| Crystal | System | Functional | Remark | Result |
|---|---|---|---|---|
| In-Zn-O in the amorphous phase (In:Zn at. ratio 1:2) | Zn atom (bonded to 4 O; to 5 O without the defect; 3.53 Å from the defect) at interstitial H (charge -1; as a hydroxyl; nearest metals Zn at 2.7 Å, In at 2.7 Å, Zn at 2.8 Å, Zn at 3.1 Å and Zn at 3.1 Å) | LAK on r²SCAN geometries | such values missed their lab check; a learned potential made the glass; it may ionize in a larger cell; metals trap two of the electrons, and in HSE06 such forms are almost never as stable as charge +1; includes a lasting rearrangement of the glass | quadrupole coupling C_Q of ⁶⁷Zn -9.8 MHz |
| Ga-Zn-O in the amorphous phase (Ga:Zn at. ratio 1:5) | Zn atom (bonded to 4 O at 1.88 to 2.27 Å), pristine structure from quench run 5 | LAK on r²SCAN geometries | such values missed their lab check; a learned potential made the glass | quadrupole coupling C_Q of ⁶⁷Zn 27.0 MHz |
| In-Zn-O in the amorphous phase (In:Zn at. ratio 1:5) | Zn atom (bonded to 4 O; 2.51 Å from the defect) at an O vacancy (charge +2; the missing O was bonded to 4 Zn; nearest metals Zn at 1.9 Å, Zn at 2.2 Å, Zn at 2.5 Å, Zn at 2.5 Å and Zn at 3.3 Å) | r2SCAN | such values missed their lab check; a learned potential made the glass | quadrupole coupling C_Q of ⁶⁷Zn -16.2 MHz; field-gradient asymmetry η 0.71 |
| In-Zn-O in the amorphous phase (In:Zn at. ratio 1:3) | Zn atom (bonded to 4 O; 2.49 Å from the defect) at interstitial H (charge +1; as a hydroxyl; nearest metals Zn at 2.4 Å, Zn at 2.4 Å, Zn at 2.5 Å, Zn at 2.5 Å and In at 3.0 Å) | HSE06 on r²SCAN geometries | such values missed their lab check; a learned potential made the glass; includes a lasting rearrangement of the glass | quadrupole coupling C_Q of ⁶⁷Zn -18.4 MHz |
| amorphous phase of In-Ga-Zn-O with 1:3:6 cation stoichiometry | Zn atom (bonded to 4 O; 3.66 Å from the defect) at an O vacancy holding two H (charge 0; as two H on metals; the missing O was bonded to 2 Ga and 1 Zn; nearest metals Ga at 1.8 Å, Ga at 1.9 Å, Zn at 2.5 Å, Ga at 2.6 Å and Zn at 3.2 Å) | HSE06 on r²SCAN geometries | such values missed their lab check; a learned potential made the glass | quadrupole coupling C_Q of ⁶⁷Zn 13.0 MHz |
| InGaZnO4 in the amorphous phase | Zn atom (bonded to 4 O; 3.33 Å from the defect) at an O vacancy with one H 4.2 Å away (charge -1; as H on metal; the missing O was bonded to 2 In, 1 Ga and 1 Zn; the metals nearest to the vacant site are In at 1.6 Å, In at 2.0 Å, Zn at 2.2 Å, Ga at 3.3 Å and Ga at 3.4 Å) | r2SCAN | such values missed their lab check; a learned potential made the glass; metals trap two of the electrons, and in HSE06 such forms are almost never as stable as charge +1 | quadrupole coupling C_Q of ⁶⁷Zn 18.8 MHz; field-gradient asymmetry η 0.20 |